DFT results

[r2SCAN + SOC] CsAs3O8 [C2/c], electrons: thermopower at 900 K for a doping level of 1e+18 cm⁻³ = -552 μV/K, thermopower at 900 K for a doping level of 1e+19 cm⁻³ = -355 μV/K, thermopower at 900 K for a doping level of 1e+20 cm⁻³ = -172 μV/K
[HSE06] alpha-dimagnesium tricarbide, Mg 2p3/2 level: VBM-referenced binding energy (BE) = 49.32 eV
[r2SCAN] Cr2Hf [Fd-3m]: position of the strongest Raman peak = 138 1/cm
[HSE06 + SOC] GaLi5S4 [P21/m], hole-type charge carriers: thermopower at 300 K for a doping level of 1e+18 cm⁻³ = 516 μV/K, thermopower at 300 K for a doping level of 1e+19 cm⁻³ = 320 μV/K, thermopower at 300 K for a doping level of 1e+20 cm⁻³ = 140 μV/K, thermopower at 300 K for a doping level of 1e+21 cm⁻³ = 44 μV/K
[r2SCAN] S8V9 [P1], at 600 K: phonon frequency at 50% of cumulative κ_lat (grain size 100 nm) = 73 1/cm, phonon frequency at 90% of cumulative κ_lat (grain size 100 nm) = 143 1/cm
[HSE06 + SOC] Mg2N6Ta2Ti [C2/m]: thermopower S (undoped, T = 900 K) = -41 μV/K
[r2SCAN] Sr3Ga3TaSi2O14 [P321] (remark: signs depend on the cell's orientation): piezoelectric polarisation per unit strain, e11 = -0.39 C/m², piezoelectric polarisation per unit strain, e14 = -0.07 C/m²
[HSE06 + SOC] Ge4Se3Te [Pmn21], n-type conduction: thermopower at 600 K for a doping level of 1e+18 cm⁻³ = -571 μV/K, thermopower at 600 K for a doping level of 1e+19 cm⁻³ = -376 μV/K, thermopower at 600 K for a doping level of 1e+20 cm⁻³ = -196 μV/K, thermopower at 600 K for a doping level of 1e+21 cm⁻³ = -89 μV/K
[r2SCAN + SOC] ClHg2P3 [C2/c]: Seebeck coefficient along the most conductive principal axis at 900 K without doping = -142 μV/K, undoped Seebeck coefficient along the second-best conducting direction at 900 K = -344 μV/K, thermoelectric power of the undoped crystal along its least conducting principal axis at 900 K = -204 μV/K
[r2SCAN] BaIn6O12Sr2 [P-6], at 300 K: phonon frequency at 50% of cumulative κ_lat (grain size 100 nm) = 84 1/cm, phonon frequency at 90% of cumulative κ_lat (grain size 100 nm) = 188 1/cm
[r2SCAN] CN3Ti4 [Pm-3m], Ti 2p level, reference: titanium, in space group 194: binding energy below the Fermi energy = 454.69 eV, ΔBE = 0.89 eV, core-level binding energy shift due to initial-state effects = 0.91 eV, screening correction to the initial-state core-level shift = -0.02 eV
[r2SCAN] calcium pyrotantalate [C2/m]: average on-site force constant of Ca = 146 N/m, average on-site force constant of Ta = 723 N/m, average on-site force constant of O = 240 N/m